Computed values

With OFR2, we obtain for WCo3Ni4 (I4/mmm, no. 139) (remark: doubtful: it includes the strain energy of another functional's geometry) an E_f of 0.00 eV/atom. Calculations on Ta5AgIn4 (P4/mmm, no. 123) (pressure: 16 GPa) with r2SCAN (remark: doubtful) yield a reflectance R at λ = 589 nm of 59.49 %, a RI at 589 nm of 2.362, a k at 589 nm of 3.467 and a k at 193 nm of 2.365. Calculations on ReAgF6 (R-3, no. 148) with r2SCAN yield a near-E_F spin polarization of 100 % and a maximum local spin moment of 1.802 μB. With LDA, we obtain for Mn4SnSb3 (P-6m2) (spins parallel) a cell volume per atom of 17.7 Å^3/atom. With OFR2, we obtain for Th3P4-type La3Te4 a density of electronic states g(E) within roughly 0.4 eV on either side of the Fermi level of 0.837 states/eV per atom. With r2SCAN, we obtain for IrAgZnGa (F-43m, no. 216) a K_0 of 168 GPa. Calculations on PbCdS2 (P3m1, no. 156) (pressure: 0.5 GPa) with PBEsol yield a cell volume per atom of 28.8 Å^3/atom. With DSH, we obtain for MgAsP (C222, no. 21) ([001]–[010] shear strain: +2.25%) a calculated E_g of 1.80 eV.